Computed values

SnC (space group P6_3mc, hexagonal), 16 GPa
functional: GW (G₀W₀@PBEsol)
computed smallest direct gap: 2.057 eV

Ge3Si3N8 (space group Pm, monoclinic), uniaxial [100] strain of +3%
functional: GLLB-SC
computed smallest direct gap: 4.719 eV

CaCl2 (space group Fm-3m, cubic)
functional: GW (G₀W₀@PBE)
computed smallest direct gap: 7.916 eV
experimental value: CaCl2 (Pnnm): band gap 10.5 eV (single crystal, XPS and quantum yield)

GaInAl2O6 (space group R3, rhombohedral), uniaxial [11-20] strain of +0.8%
functional: HSE06@PBE
computed smallest direct gap: 4.754 eV

SnSe2 (space group Ibam, orthorhombic)
functional: DFT (r2SCAN)
computed smallest direct gap: 1.842 eV
experimental value: SnSe2 (phase not stated): smallest direct gap 1.97 eV (single crystal, 77 K, allowed direct transitions, n-type, optical absorption)

ScGaB2N4 (space group P-42m)
functional: GW (G₀W₀@PBE)
computed smallest direct gap: 3.776 eV

InNaO2 (space group R-3m, rhombohedral), +2.4% equibiaxial strain in (0001)
functional: DFT (PBE)
computed smallest direct gap: 1.831 eV
experimental value: unstrained InNaO2 (R-3m): band gap 3.9 eV (powder)

Pb2Ge3C5 (space group C2, monoclinic), lattice fixed to that of Pb2Si3C5
functional: LAK
computed smallest direct gap: 1.980 eV

H4MgZnO4 (space group C2/m, monoclinic), lattice fixed to that of H4MgCdO4
functional: HSE06@PBE
computed smallest direct gap: 4.848 eV

Sn3TiS8 (space group R-3m, rhombohedral), +1.5% equibiaxial strain in (0001)
functional: GLLB-SC
computed smallest direct gap: 1.329 eV

2H-WTe2 (space group P6_3/mmc, hexagonal)
functional: GW (G₀W₀@PBE)
computed smallest direct gap: 1.379 eV

Zn2CdSnO4 (space group Pm, monoclinic)
functional: HSE06@PBE
computed smallest direct gap: 2.663 eV